## trigonal O$_2$PSY (No. 156)
MACE-MPA-0+D3(BJ) (machine-learned potential) results
remark: doubtful: it relaxed to a cell whose proportions differ from the given one's by over 8%
frequency of the lowest Γ-point optical mode (negative values denote imaginary frequencies): -318.7 cm^-1

## TiSiC2 (R3m)
DFT (PBEsol) results
frequency of the lowest Γ-point optical mode (negative values denote imaginary frequencies): 64.14 cm^-1

## tetragonal AsRuZn (No. 129)
DFT (PBEsol) results
frequency of the lowest Γ-point optical mode (negative values denote imaginary frequencies): 100.0 cm^-1
ab-plane electron-phonon resistivity at 300 K: 30.75 μΩ-cm
300 K lattice-scattering resistivity along c: 44.81 μΩ-cm
electron-phonon interaction constant lambda: 0.583
mean free path of electrons at 300 K: 4.489 nm

## SbS2 (C2/m)
r2SCAN+D3(BJ) results
frequency of the lowest Γ-point optical mode (negative values denote imaginary frequencies): 45.38 cm^-1

## orthorhombic CaGe$_4$Ir$_4$Sr (No. 65)
DFT (PBEsol) results
frequency of the lowest Γ-point optical mode (negative values denote imaginary frequencies): 76.09 cm^-1

## rhombohedral Al$_2$AsIn$_2$P$_3$ (No. 160)
DFT (PBEsol) results
frequency of the lowest Γ-point optical mode (negative values denote imaginary frequencies): 39.14 cm^-1

## trigonal SSe$_3$Zn$_4$ (No. 156), -1.5% biaxial (0001) strain at constant perpendicular cell length
DFT (PBEsol) results
frequency of the lowest Γ-point optical mode (negative values denote imaginary frequencies): 41.85 cm^-1
relative permittivity ε$_r$ (electronic contribution, averaged over directions): 6.914
isotropically averaged refractive index n(λ → ∞): 2.629
birefringence n$_∥$ − n$_⊥$ relative to the optic axis: 0.034

## cubic FeO$_6$Sr$_2$Ta (No. 225)
hybrid DFT (HSE06) results
remark: not the ground state
frequency of the lowest Γ-point optical mode (negative values denote imaginary frequencies): -118.9 cm^-1

## Hf2MnPd (Fm-3m)
DFT (PBEsol) results
frequency of the lowest Γ-point optical mode (negative values denote imaginary frequencies): 151.0 cm^-1

## rhombohedral La$_6$MoO$_{12}$ (No. 148), (10$\bar{1}$0) biaxial strain, ε = +0.75%
DFT (PBEsol) results
frequency of the lowest Γ-point optical mode (negative values denote imaginary frequencies): 81.50 cm^-1
relative permittivity ε$_r$ (electronic contribution, averaged over directions): 5.027
isotropically averaged refractive index n(λ → ∞): 2.242

## orthorhombic CoGe$_2$Ir (No. 31)
DFT (r2SCAN) results
frequency of the lowest Γ-point optical mode (negative values denote imaginary frequencies): 79.03 cm^-1

## tetragonal As$_4$Ga$_2$SnZn (No. 121)
DFT (PBEsol) results
frequency of the lowest Γ-point optical mode (negative values denote imaginary frequencies): 65.46 cm^-1
lattice thermal conductivity (κ$_{xx}$ + κ$_{yy}$ + κ$_{zz}$)/3 at 300 K: 19.12 W m⁻¹ K⁻¹
phonon thermal conductivity along the c-axis at 300 K: 19.42 W m⁻¹ K⁻¹
mean phonon thermal conductivity κ$_{ph}$ at 300 K, excluding phonon-isotope scattering: 19.61 W m⁻¹ K⁻¹

## orthorhombic HfN$_4$NbZr$_2$ (No. 25)
DFT (PBEsol) results
frequency of the lowest Γ-point optical mode (negative values denote imaginary frequencies): 143.8 cm^-1
electron-phonon interaction constant lambda: 0.442
mean free path of electrons at 300 K: 5.981 nm

## tetragonal AuBa$_2$CoN (No. 123), P = 4.5 GPa
DFT (r2SCAN) results
frequency of the lowest Γ-point optical mode (negative values denote imaginary frequencies): 30.78 cm^-1

## Pt2Ge2TeS (P21), at 20 GPa
DFT (r2SCAN) results
frequency of the lowest Γ-point optical mode (negative values denote imaginary frequencies): 100.2 cm^-1

## tetragonal GeInMg$_2$Sr (No. 107)
PET-OMAD-S (machine-learned potential) results
frequency of the lowest Γ-point optical mode (negative values denote imaginary frequencies): 80.42 cm^-1

## tetragonal As$_4$CdSi$_2$Zn (No. 82), (100) biaxial strain, ε = -1%
PBE0 results
frequency of the lowest Γ-point optical mode (negative values denote imaginary frequencies): 63.26 cm^-1

## monoclinic Ge$_3$MoSiTi (No. 5), (010) biaxial strain, ε = -1.5%
PET-MAD-S 1.6 (machine-learned potential) results
frequency of the lowest Γ-point optical mode (negative values denote imaginary frequencies): 125.5 cm^-1

## Ta2W3Mo4 (P-3m1)
MACE-MPA-0 (machine-learned potential) results
frequency of the lowest Γ-point optical mode (negative values denote imaginary frequencies): 115.2 cm^-1

## monoclinic Br$_2$ClNbO (No. 5), uniaxially strained by -0.8% along [100]
HSE06+D3(BJ) results
frequency of the lowest Γ-point optical mode (negative values denote imaginary frequencies): 42.34 cm^-1

## Li2MgGeS2Se2 (C2)
DFT (PBEsol) results
frequency of the lowest Γ-point optical mode (negative values denote imaginary frequencies): 76.58 cm^-1
relative permittivity ε$_r$ (electronic contribution, averaged over directions): 5.147
isotropically averaged refractive index n(λ → ∞): 2.269

## trigonal Pt$_2$SSe$_5$Ti (No. 156)
GFN1-xTB (tight binding) results
remark: doubtful: it relaxed to a cell whose proportions differ from the given one's by over 8%
frequency of the lowest Γ-point optical mode (negative values denote imaginary frequencies): -54.21 cm^-1

## tetragonal BaN$_2$Si (No. 122)
hybrid DFT (HSE06) results
frequency of the lowest Γ-point optical mode (negative values denote imaginary frequencies): 87.09 cm^-1

## rock-salt hafnium(IV) carbide (No. 225), (111) biaxial strain, ε = +3%
DFT (PBEsol) results
frequency of the lowest Γ-point optical mode (negative values denote imaginary frequencies): 388.1 cm^-1

## monoclinic Hf$_3$O$_8$Ti (No. 12)
hybrid DFT (HSE06) results
frequency of the lowest Γ-point optical mode (negative values denote imaginary frequencies): 76.40 cm^-1

## trigonal LaLi$_2$NaP$_2$ (No. 164)
DFT (LDA) results
frequency of the lowest Γ-point optical mode (negative values denote imaginary frequencies): 119.6 cm^-1

## rhombohedral Nb$_5$Ta$_2$ (No. 166)
DFT (PBEsol) results
frequency of the lowest Γ-point optical mode (negative values denote imaginary frequencies): 86.46 cm^-1
ab-plane electron-phonon resistivity at 300 K: 19.00 μΩ-cm
300 K lattice-scattering resistivity along c: 19.88 μΩ-cm
electron-phonon interaction constant lambda: 1.173
mean free path of electrons at 300 K: 2.732 nm

## tetragonal AgInTaZn (No. 99)
DFT (r2SCAN) results
frequency of the lowest Γ-point optical mode (negative values denote imaginary frequencies): 73.93 cm^-1

## K2BrCl (Cmmm)
DFT (PBEsol) results
frequency of the lowest Γ-point optical mode (negative values denote imaginary frequencies): 15.75 cm^-1
relative permittivity ε$_r$ (electronic contribution, averaged over directions): 1.972
isotropically averaged refractive index n(λ → ∞): 1.404

## rhombohedral Mo$_3$Nb$_2$ (No. 166)
DFT (PBEsol) results
frequency of the lowest Γ-point optical mode (negative values denote imaginary frequencies): 198.7 cm^-1

## PtSeS (P2/m)
r2SCAN+rVV10 results
frequency of the lowest Γ-point optical mode (negative values denote imaginary frequencies): 24.74 cm^-1

## rhombohedral BaO$_6$Sc$_2$Sn (No. 146), lattice parameters set to Sc$_2$PbSnO$_6$ values
DFT (r2SCAN) results
frequency of the lowest Γ-point optical mode (negative values denote imaginary frequencies): 113.9 cm^-1
relative permittivity ε$_r$ (electronic contribution, averaged over directions): 4.269
isotropically averaged refractive index n(λ → ∞): 2.066
birefringence n$_∥$ − n$_⊥$ relative to the optic axis: -0.069